BH/Ir(111) adsorption system
functional: r2SCAN+rVV10//rev-vdW-DF2
remark: the same calculation in rev-vdW-DF2 missed its lab check
formation energy (against BH3(g) and H2(g)): -2.36 eV

2-cation-layer free-standing (0001) slab of hexagonal wurtzite GaN (P63mc), 3 each of F⁻ and H⁺ adsorbed on the positive and negative surfaces, respectively, per 2×2 cell of 35 Å²
functional: r2SCAN on r2SCAN+rVV10 geometries
remark: not checked against measurements; rough, as the bare film leaves this phase
energy change from the bare film (per pair of charges put on the faces, taking up HF, negative if favorable): -1.896 eV

chd adsorbed on Si-terminated TiSi(210) (axes b < c < a), chd: 1,3-cyclohexadiene
functional: RPBE//rev-vdW-DF2
remark: the same calculation in rev-vdW-DF2 missed its lab check
adsorption energy (negative if bound): 0.14 eV
formation energy (against CH4(g) and H2(g)): 7.40 eV

V_O near the a-Al2O3/a-SiO2 interface, 2.1 Å from interface 2 in a-Al2O3, coordinated by 3 Al
functional: HSE06
remark: one site in one model; includes a wider rearrangement of the stack; not converged with the cell's size; a lower structure may be missing; this method missed its lab check
transition level above valence band of amorphous Al2O3 (+2/0): 3.10 eV
transition level below conduction band of amorphous Al2O3 (+2/0): 2.34 eV
transition level above valence band of amorphous SiO2 (+2/0): 3.59 eV
transition level below conduction band of amorphous SiO2 (+2/0): 3.88 eV

wurtzite AlN co-doped with B (4.17% of cation sites) and La (4.17% of cation sites), zero stress, one Al44B2La2N48 special quasirandom structure (SQS), single-domain
functional: r2SCAN
remark: not checked against measurements
piezoelectric constant e33: 1.52 C/m²
piezoelectric constant e31: -0.53 C/m²
piezoelectric constant e15: -0.36 C/m²
piezoelectric constant e31,f of a clamped film: -0.99 C/m²

Ru in P63/mmc, hexagonal, F atom adsorption on the (0001) surface, hcp-hollow F midway across the terrace with 3 bonds to terrace Ru, line density 1 F per 8.1 Å of step, close-packed B step (triangular riser), non-reconstructed (01-19) vicinal face, A-B step alternation, 10.5 Å mean terrace width
functional: r2SCAN+rVV10 on rescaled PBEsol geometries
remark: not checked against measurements
energy relative to its best terrace site: 0.11 eV

ZnO in P63mc, hexagonal, slip by 1/3[-12-10] on the (10-10) plane, interlayer gap 1.86 Å at the cut, equibiaxial compressive strain of 2% within the slip plane
functional: HSE06 on r2SCAN geometries
remark: not checked against measurements
unstable stacking fault energy (relaxed only along the normal): 1044 mJ/m²

MoOCl4 + CH3OH → MoO(CH3O)Cl3 + HCl protolysis transition state in the gas phase, singlet-state reaction
functional: ωB97X-D3(BJ)
Mo-Cl distance (breaking bond): 2.77 Å
Mo-Cl Mayer bond order (breaking bond): 0.50
H-O distance (breaking bond): 1.25 Å
H-O Mayer bond order (breaking bond): 0.35
Mo-O distance (forming bond): 2.00 Å
Mo-O Mayer bond order (forming bond): 0.67